Calculated properties

Hf2Ta2C3N in Pmmm | HSE06 | density of states within about 0.4 eV of the Fermi level 0.185 states/eV per atom
YLuSi2 (yttrium lutetium silicide) in Pm, #6 | AM05 | density of states within about 0.4 eV of the Fermi level 0.510 states/eV per atom